With rVV10, we obtain for a neutral Hf vacancy defect (site 1 of 2) in NbZr$_{2}$Hf$_{2}$S$_{10}$ [P3m1] (45-atom cell, from the pure elements) a formation enthalpy of 7.13 eV.
With r2SCAN meta-GGA, we obtain for a neutral Ga vacancy defect (site 1 of 6) in Ga$_{6}$InSb$_{7}$ [P1] (28-atom cell, from the pure elements) (remark: doubtful) a formation enthalpy of 2.36 eV.
Calculations on a neutral Mn vacancy defect (site 1 of 2) in Mn$_{2}$YSi [R3m] (32-atom cell, from the pure elements) with r2SCAN meta-GGA yield a formation enthalpy of 1.01 eV.
Calculations on a neutral Pt-on-Ti antisite defect in PtTiSTe$_{3}$ [P3m1] (24-atom cell, from the pure elements) with rVV10 yield a formation enthalpy of 2.06 eV.
With vdW-DF3-opt1, we obtain for a neutral He interstitial in Ta13Mo3 [Amm2] (32-atom cell, Ta-rich) (remark: doubtful: it includes the strain energy of another functional's geometry) a formation enthalpy of 3.36 eV.
Calculations on a neutral S vacancy defect (site 4 of 4) in CaB$_{2}$S$_{4}$ [Cc] (42-atom cell, from the pure elements) with HSE06 hybrid DFT yield a formation enthalpy of 1.40 eV.
Calculations on a neutral Cu-on-Ge antisite defect (site 1 of 2) in CuBa$_{2}$Ge$_{3}$ [Fmmm] (24-atom cell, from the pure elements) with DFT (PBEsol) yield a formation enthalpy of 1.51 eV.
Calculations on a neutral Sn vacancy defect in ZnSnGe$_{2}$O$_{6}$ [R3] (40-atom cell, from the pure elements) with r2SCAN meta-GGA (remark: doubtful: a reported test of magnetic order or of stability may not show what is said of it) yield a formation enthalpy of -3.28 eV.
With rSCAN, we obtain for a neutral Ge-on-Se antisite defect (site 1 of 3) in SnGe$_{7}$Se$_{3}$Te$_{5}$ [Pm] (32-atom cell, from the pure elements) (remark: doubtful: it includes the strain energy of another functional's geometry) a formation enthalpy of 1.77 eV.
With r2SCAN meta-GGA, we obtain for a neutral Sc vacancy defect (next to 1 As and 5 Te) in Sc$_{3}$AsTe$_{3}$ [P2$_{1}$/m] (28-atom cell, from the pure elements) a formation enthalpy of 5.51 eV.
With HSE06 hybrid DFT, we obtain for neutral H at an interstitial site in GaCuZrGe [P4/nmm] (32-atom cell, from the pure elements) (remark: doubtful: it includes the strain energy of another functional's geometry) a formation enthalpy of 0.19 eV.
With DFT (PBEsol), we obtain for a neutral Y vacancy defect (site 1 of 2) in In$_{3}$Sc$_{2}$Y$_{3}$N$_{8}$ [C2/m] (32-atom cell, from the pure elements) (remark: doubtful) a formation enthalpy of 8.92 eV.
Calculations on a neutral Ag vacancy defect (next to 6 Ag and 6 Cu) in Cu$_{4}$Ag$_{5}$ [P31m] (27-atom cell, Ag-rich) with r2SCAN meta-GGA (remark: doubtful) yield a formation enthalpy of 0.84 eV.
Calculations on a neutral K vacancy defect (site 2 of 2) in ThSrK$_{2}$S$_{4}$ [P2/m] (48-atom cell, from the pure elements) with SevenNet-0 (machine-learned potential) yield a formation enthalpy of 2.53 eV.
With DFT (PBEsol), we obtain for neutral Xe at an interstitial site in germanium disulphide-II (30-atom cell, Ge-rich) a formation enthalpy of 2.88 eV.
Calculations on a neutral Ti-on-Mo antisite in TiMoMn4 [F-43m] (24-atom cell, from the pure elements) with DFT (PBEsol) yield a formation enthalpy of -0.64 eV.